DFT results

Calculations on a neutral vacancy on the Si sublattice (site 5 of 5) in ordered Si2.5Ge0.5N4 in Pm, #6 (pure-element reservoirs, 28-atom supercell) with r²SCAN (remark: doubtful: it includes the strain energy of another functional's geometry) yield a formation energy of 11.78 eV.
With MACE-MPA-0 (machine-learned potential), we obtain for a neutral vacancy on the Zr sublattice in ordered Hf0.5Zr0.5C in R-3m, #166 (pure-element reservoirs, 28-atom supercell) a formation energy of 7.79 eV.
Calculations on a neutral Al vacancy in WAlBi in I4mm (27-atom cell, from the pure elements) with AM05 (remark: doubtful: it includes the strain energy of another functional's geometry) yield a formation energy of 1.32 eV.
Calculations on neutral interstitial P in NaPSn in P63mc, #186 (pure-element reservoirs, 24-atom supercell) with LDA yield a formation energy of 1.41 eV.
With LDA, we obtain for neutral Li in an interstitial position in rhombohedral graphite (carbon) in R-3m, #166 (in-plane strain: -0.75% biaxial, plane: (0001), cell size: 32 atoms, μi = μi(pure element)) (remark: doubtful: it includes the strain energy of another functional's geometry) a formation energy of -0.13 eV.
Calculations on a neutral vacancy on the C sublattice in LiCH3S3 in Pna21, #33 (pure-element reservoirs, 64-atom supercell) with r2SCAN+rVV10 (remark: doubtful: it includes the strain energy of another functional's geometry) yield a formation energy of -0.39 eV.
Calculations on a neutral S-on-Se antisite (next to 2 Hg and 2 Mg) in Mg3HgS2Se2 in Pmm2 (32-atom cell, from the pure elements) with SevenNet-l3i5+D3(BJ) (machine-learned potential) yield a formation energy of -0.36 eV.
Calculations on a neutral vacancy on the N sublattice (next to 3 Hf and 3 Nb) in Hf3N8Nb4Zr in P-6m2, #187 (pure-element reservoirs, 32-atom supercell) with MACE-MPA-0 (machine-learned potential) yield a formation energy of 2.33 eV.
Calculations on a neutral As vacancy in Ga3AsSb2 in I-4m2 (30-atom cell, from the pure elements) with PET-OMat-S (machine-learned potential) yield a formation energy of 2.90 eV.
Calculations on a neutral P vacancy in In3P2Sb in I-4m2 (30-atom cell, from the pure elements) with PBEsol yield a formation energy of 2.25 eV.
With rVV10, we obtain for a neutral Sb interstitial in GeBi3SbTe7 in P3m1 (36-atom cell, from the pure elements) (remark: doubtful) a formation energy of 2.51 eV.
With AM05, we obtain for a neutral vacancy on the Ge sublattice (site 1 of 2) in ordered Ge1.5Si1.5N4 in C2, #5 (pure-element reservoirs, 28-atom supercell) (remark: doubtful: it includes the strain energy of another functional's geometry) a formation energy of 8.36 eV.
Calculations on a neutral vacancy on the C sublattice in CN2Nb2Ta in P-6m2, #187 (biaxially strained by +1.5% in the (0001) plane (ordered-cell indices), supercell of 24 atoms, chemical potentials of the pure elements) with optB88-vdW (remark: doubtful: it includes the strain energy of another functional's geometry) yield a formation energy of 2.17 eV.
Calculations on a neutral Au vacancy (6-fold site) in SrAu5 in P6/mmm (36-atom cell, Au-rich) with SevenNet-0 (machine-learned potential) yield a formation energy of 0.30 eV.
With PBEsol, we obtain for a neutral vacancy on the O sublattice in corundum divanadium trioxide in R-3c, #167 (40-atom supercell, O-rich conditions) a formation energy of 5.40 eV.
Calculations on a neutral vacancy on the Si sublattice (site 1 of 5) in CSi5 in P3m1, #156 (24-atom supercell, Si-rich conditions) with PET-OMAD-S (machine-learned potential) yield a formation energy of 2.10 eV.
With PBE, we obtain for a neutral vacancy on the Mg sublattice in ordered Mg0.5Zn0.5O in Cmmm, #65 (pure-element reservoirs, 32-atom supercell) a formation energy of 7.99 eV.
With PW91, we obtain for neutral F in an interstitial position in InN3Sc2 in P-3m1, #164 (pure-element reservoirs, 24-atom supercell) (remark: doubtful: it includes the strain energy of another functional's geometry) a formation energy of 1.65 eV.
With r2SCAN+rVV10, we obtain for neutral interstitial Pt in ordered PtS0.4Se1.6 in P-3m1, #164 (pure-element reservoirs, 45-atom supercell) (remark: doubtful: it includes the strain energy of another functional's geometry) a formation energy of 2.12 eV.
Calculations on a neutral vacancy on the I sublattice in CsCl-type thallium monoiodide (32-atom supercell, I-rich conditions) with PBEsol yield a formation energy of 2.16 eV.
Calculations on a neutral Nb-on-Ta antisite in ordered Ta0.2Nb0.8N in P-6m2, #187 (pure-element reservoirs, 40-atom supercell) with PBE (remark: doubtful: it includes the strain energy of another functional's geometry) yield a formation energy of -0.05 eV.
Calculations on a neutral C-on-Ge antisite in Si3CGe2 in I-4m2 (30-atom cell, from the pure elements) with PET-MAD-S 1.6 (machine-learned potential) yield a formation energy of 0.11 eV.
With PBE, we obtain for a neutral O vacancy (site 1 of 4) in GeSiO4 in Pc (24-atom cell, from the pure elements) a formation energy of 2.87 eV.
With PBE, we obtain for a neutral vacancy on the Sb sublattice (next to 4 In) in Al2As3In4Sb3 in P1, #1 (pure-element reservoirs, 24-atom supercell) (remark: doubtful: it includes the strain energy of another functional's geometry) a formation energy of 1.18 eV.
Calculations on a neutral vacancy on the N sublattice (site 2 of 3) in ordered Hf0.2Ti0.8N in R-3m, #166 (pure-element reservoirs, 40-atom supercell) with PBEsol yield a formation energy of 3.05 eV.
With PBE, we obtain for a neutral Ag vacancy (site 2 of 3) in Ag3Cu5O4 in P2/m (24-atom cell, from the pure elements) a formation energy of 0.48 eV.
With PBEsol, we obtain for a neutral P vacancy (site 2 of 2) in Ag2Ti3TeP6O24 in R3 (36-atom cell, from the pure elements) a formation energy of 12.51 eV.
With PBEsol, we obtain for a neutral Zr-on-Ti antisite (site 1 of 2) in ordered Zr0.25Ti0.75Si2 in Amm2, #38 (pure-element reservoirs, 36-atom supercell) a formation energy of -0.01 eV.
Calculations on a neutral F interstitial in Mo2S3Se in P3m1 (24-atom cell, from the pure elements) with SCAN (remark: doubtful: it includes the strain energy of another functional's geometry) yield a formation energy of -0.35 eV.
With LAK, we obtain for a neutral W vacancy (site 1 of 2) in W2MoCrN4 in P3m1 (32-atom cell, from the pure elements) (remark: doubtful: it includes the strain energy of another functional's geometry) a formation energy of -2.24 eV.
Calculations on a neutral vacancy on the Pb sublattice in PbS2Sn in Amm2, #38 (pure-element reservoirs, 24-atom supercell) with PBEsol yield a formation energy of 1.95 eV.
With PBE, we obtain for a neutral Pt vacancy in PtPdGeSi in Pmc21 (32-atom cell, from the pure elements) a formation energy of 1.39 eV.